First-principles data

InK3Cl4 in Cmmm
functional: r2SCAN+rVV10 shifted to the HSE06 gap
onset of direct absorption at 1 per μm: 4.37 eV
theoretical onset above band gap: 0.08 eV
onset of direct absorption at 10 per μm: 4.53 eV
direct absorption at 589 nm: 0.00 per μm
efficiency of an ideal solar cell 0.5 μm thick by direct absorption: 0.0 %

NaSrBiCl6 in P-31c
functional: r2SCAN+rVV10 shifted to the HSE06 gap
onset of direct absorption at 1 per μm: 5.14 eV
theoretical onset above band gap: 0.00 eV
onset of direct absorption at 10 per μm: 5.20 eV
direct absorption at 589 nm: 0.00 per μm
efficiency of an ideal solar cell 0.5 μm thick by direct absorption: 0.0 %

Sr(NH3)2Cl2 in C2/m
functional: r2SCAN+rVV10 shifted to the HSE06 gap
onset of direct absorption at 1 per μm: 6.44 eV
theoretical onset above band gap: 0.05 eV
onset of direct absorption at 10 per μm: 7.43 eV
direct absorption at 589 nm: 0.00 per μm
efficiency of an ideal solar cell 0.5 μm thick by direct absorption: 0.0 %

C14H13AgBF4N5 in P-1
functional: r2SCAN+rVV10 shifted to the HSE06 gap
onset of direct absorption at 1 per μm: 3.21 eV
theoretical onset above band gap: 0.02 eV
onset of direct absorption at 10 per μm: 3.72 eV
direct absorption at 589 nm: 0.00 per μm
efficiency of an ideal solar cell 0.5 μm thick by direct absorption: 2.1 %

PtZnBa3O6 in R-3c
functional: r2SCAN shifted to the HSE06 gap
onset of direct absorption at 1 per μm: 4.44 eV
theoretical onset above band gap: 0.12 eV
onset of direct absorption at 10 per μm: 5.40 eV
direct absorption at 589 nm: 0.00 per μm
efficiency of an ideal solar cell 0.5 μm thick by direct absorption: 0.0 %

Ba3GeS5 in Pnma
functional: r2SCAN+rVV10 shifted to the HSE06 gap
onset of direct absorption at 1 per μm: 3.34 eV
theoretical onset above band gap: 0.17 eV
onset of direct absorption at 10 per μm: 4.41 eV
direct absorption at 589 nm: 0.00 per μm
efficiency of an ideal solar cell 0.5 μm thick by direct absorption: 1.9 %

PuLa3O8 in Cmcm
functional: r2SCAN shifted to the HSE06 gap
onset of direct absorption at 1 per μm: 3.15 eV
theoretical onset above band gap: 0.12 eV
onset of direct absorption at 10 per μm: 3.45 eV
direct absorption at 589 nm: 0.00 per μm
efficiency of an ideal solar cell 0.5 μm thick by direct absorption: 3.1 %

C10H6N6O3 in P-1
functional: r2SCAN+rVV10 shifted to the HSE06 gap
onset of direct absorption at 1 per μm: 3.25 eV
theoretical onset above band gap: 0.15 eV
onset of direct absorption at 10 per μm: 3.94 eV
direct absorption at 589 nm: 0.00 per μm
efficiency of an ideal solar cell 0.5 μm thick by direct absorption: 1.5 %

RbAlSe2 in Fddd
functional: r2SCAN+rVV10 shifted to the HSE06 gap
onset of direct absorption at 1 per μm: 4.21 eV
theoretical onset above band gap: 0.64 eV
onset of direct absorption at 10 per μm: 4.63 eV
direct absorption at 589 nm: 0.00 per μm
efficiency of an ideal solar cell 0.5 μm thick by direct absorption: 0.0 %

VNpCdO6 in C2/c
functional: r2SCAN shifted to the HSE06 gap
onset of direct absorption at 1 per μm: 3.02 eV
theoretical onset above band gap: 0.13 eV
onset of direct absorption at 10 per μm: 3.60 eV
direct absorption at 589 nm: 0.00 per μm
efficiency of an ideal solar cell 0.5 μm thick by direct absorption: 4.1 %

C14H32B2CoO18 in P-1
functional: r2SCAN+rVV10 shifted to the HSE06 gap
onset of direct absorption at 1 per μm: 5.29 eV
theoretical onset above band gap: 1.36 eV
onset of direct absorption at 10 per μm: 5.68 eV
direct absorption at 589 nm: 0.00 per μm
efficiency of an ideal solar cell 0.5 μm thick by direct absorption: 0.0 %

K2PoCl8 in C2/m
functional: r2SCAN shifted to the HSE06 gap+SOC
onset of direct absorption at 1 per μm: 3.54 eV
theoretical onset above band gap: 0.03 eV
onset of direct absorption at 10 per μm: 3.54 eV
direct absorption at 589 nm: 0.00 per μm
efficiency of an ideal solar cell 0.5 μm thick by direct absorption: 1.1 %

CuBaIO6 in P312
functional: r2SCAN shifted to the HSE06 gap
onset of direct absorption at 1 per μm: 2.87 eV
theoretical onset above band gap: 0.04 eV
onset of direct absorption at 10 per μm: 3.02 eV
direct absorption at 589 nm: 0.00 per μm
efficiency of an ideal solar cell 0.5 μm thick by direct absorption: 5.4 %

C7H14BiNO2S2 in P21
functional: r2SCAN+rVV10 shifted to the HSE06 gap
onset of direct absorption at 1 per μm: 4.22 eV
theoretical onset above band gap: 0.07 eV
onset of direct absorption at 10 per μm: 4.40 eV
direct absorption at 589 nm: 0.00 per μm
efficiency of an ideal solar cell 0.5 μm thick by direct absorption: 0.0 %

SnZrO4 in I41/a
functional: r2SCAN shifted to the HSE06 gap
onset of direct absorption at 1 per μm: 5.05 eV
theoretical onset above band gap: 0.06 eV
onset of direct absorption at 10 per μm: 5.49 eV
direct absorption at 589 nm: 0.00 per μm
efficiency of an ideal solar cell 0.5 μm thick by direct absorption: 0.0 %

Pd(NH3)4Cl2·4NH3 in P21/c
functional: r2SCAN+rVV10 shifted to the HSE06 gap
onset of direct absorption at 1 per μm: 5.82 eV
theoretical onset above band gap: 0.53 eV
onset of direct absorption at 10 per μm: 6.39 eV
direct absorption at 589 nm: 0.00 per μm
efficiency of an ideal solar cell 0.5 μm thick by direct absorption: 0.0 %

SrBr2·6H2O in P321
functional: r2SCAN+rVV10 shifted to the HSE06 gap
onset of direct absorption at 1 per μm: 5.57 eV
theoretical onset above band gap: 0.09 eV
onset of direct absorption at 10 per μm: 6.58 eV
direct absorption at 589 nm: 0.00 per μm
efficiency of an ideal solar cell 0.5 μm thick by direct absorption: 0.0 %

SnRb2Se2S in P-1
functional: r2SCAN+rVV10 shifted to the HSE06 gap
onset of direct absorption at 1 per μm: 3.10 eV
theoretical onset above band gap: 0.19 eV
onset of direct absorption at 10 per μm: 3.52 eV
direct absorption at 589 nm: 0.00 per μm
efficiency of an ideal solar cell 0.5 μm thick by direct absorption: 3.5 %

VScCa2O6 in P21/c
functional: r2SCAN shifted to the HSE06 gap
onset of direct absorption at 1 per μm: 3.19 eV
theoretical onset above band gap: 0.09 eV
onset of direct absorption at 10 per μm: 3.35 eV
direct absorption at 589 nm: 0.00 per μm
efficiency of an ideal solar cell 0.5 μm thick by direct absorption: 2.9 %

AcNaO2 in I41/amd
functional: r2SCAN shifted to the HSE06 gap+SOC
onset of direct absorption at 1 per μm: 3.92 eV
theoretical onset above band gap: 0.65 eV
onset of direct absorption at 10 per μm: 5.35 eV
direct absorption at 589 nm: 0.00 per μm
efficiency of an ideal solar cell 0.5 μm thick by direct absorption: 0.7 %

TlAcP2O8 in R-3
functional: r2SCAN shifted to the HSE06 gap
onset of direct absorption at 1 per μm: 4.85 eV
theoretical onset above band gap: 0.31 eV
onset of direct absorption at 10 per μm: 5.09 eV
direct absorption at 589 nm: 0.00 per μm
efficiency of an ideal solar cell 0.5 μm thick by direct absorption: 0.0 %

C23H27BrO4 in P1
functional: r2SCAN+rVV10 shifted to the HSE06 gap
onset of direct absorption at 1 per μm: 3.76 eV
theoretical onset above band gap: 0.01 eV
onset of direct absorption at 10 per μm: 4.83 eV
direct absorption at 589 nm: 0.00 per μm
efficiency of an ideal solar cell 0.5 μm thick by direct absorption: 0.3 %

C20H18FeO in P21
functional: r2SCAN+rVV10 shifted to the HSE06 gap
onset of direct absorption at 1 per μm: 4.09 eV
theoretical onset above band gap: 0.05 eV
onset of direct absorption at 10 per μm: 5.91 eV
direct absorption at 589 nm: 0.00 per μm
efficiency of an ideal solar cell 0.5 μm thick by direct absorption: 0.0 %

C9H15CoNO7P2 in Cc
functional: r2SCAN+rVV10 shifted to the HSE06 gap
onset of direct absorption at 1 per μm: 5.77 eV
theoretical onset above band gap: 0.74 eV
onset of direct absorption at 10 per μm: 7.90 eV
direct absorption at 589 nm: 0.00 per μm
efficiency of an ideal solar cell 0.5 μm thick by direct absorption: 0.0 %

bobjonesite (VO(SO4)·3H2O)
functional: r2SCAN+U+rVV10 shifted to the HSE06 gap
onset of direct absorption at 1 per μm: 4.68 eV
theoretical onset above band gap: 0.15 eV
onset of direct absorption at 10 per μm: 6.85 eV
direct absorption at 589 nm: 0.00 per μm
efficiency of an ideal solar cell 0.5 μm thick by direct absorption: 0.0 %

HfPtSr2O6 in P21/c
functional: r2SCAN shifted to the HSE06 gap
onset of direct absorption at 1 per μm: 3.78 eV
theoretical onset above band gap: 0.25 eV
onset of direct absorption at 10 per μm: 4.41 eV
direct absorption at 589 nm: 0.00 per μm
efficiency of an ideal solar cell 0.5 μm thick by direct absorption: 0.4 %

caesium tetraphenylborate (C24H20BCs) in I-42m
functional: r2SCAN+rVV10 shifted to the HSE06 gap
onset of direct absorption at 1 per μm: 4.82 eV
theoretical onset above band gap: 0.05 eV
onset of direct absorption at 10 per μm: 4.84 eV
direct absorption at 589 nm: 0.00 per μm
efficiency of an ideal solar cell 0.5 μm thick by direct absorption: 0.0 %

C10H14Cl3NO5 in P21
functional: r2SCAN+rVV10 shifted to the HSE06 gap
onset of direct absorption at 1 per μm: 4.91 eV
theoretical onset above band gap: 0.02 eV
onset of direct absorption at 10 per μm: 5.33 eV
direct absorption at 589 nm: 0.00 per μm
efficiency of an ideal solar cell 0.5 μm thick by direct absorption: 0.0 %

Rb2SeF6 in P-3m1
functional: r2SCAN shifted to the HSE06 gap
onset of direct absorption at 1 per μm: 5.75 eV
theoretical onset above band gap: 0.33 eV
onset of direct absorption at 10 per μm: 5.77 eV
direct absorption at 589 nm: 0.00 per μm
efficiency of an ideal solar cell 0.5 μm thick by direct absorption: 0.0 %

C20H20N2O6 in P-1
functional: r2SCAN+rVV10 shifted to the HSE06 gap
onset of direct absorption at 1 per μm: 3.37 eV
theoretical onset above band gap: 0.50 eV
onset of direct absorption at 10 per μm: 3.39 eV
direct absorption at 589 nm: 0.00 per μm
efficiency of an ideal solar cell 0.5 μm thick by direct absorption: 0.9 %

Dy3CuSiS7 in P63
functional: r2SCAN shifted to the HSE06 gap
remark: 4f levels left out
onset of direct absorption at 1 per μm: 3.19 eV
theoretical onset above band gap: 0.47 eV
onset of direct absorption at 10 per μm: 3.76 eV
direct absorption at 589 nm: 0.00 per μm
efficiency of an ideal solar cell 0.5 μm thick by direct absorption: 2.8 %

BiTeO3F in P21/m
functional: r2SCAN shifted to the HSE06 gap+SOC
onset of direct absorption at 1 per μm: 4.24 eV
theoretical onset above band gap: 0.10 eV
onset of direct absorption at 10 per μm: 4.39 eV
direct absorption at 589 nm: 0.00 per μm
efficiency of an ideal solar cell 0.5 μm thick by direct absorption: 0.0 %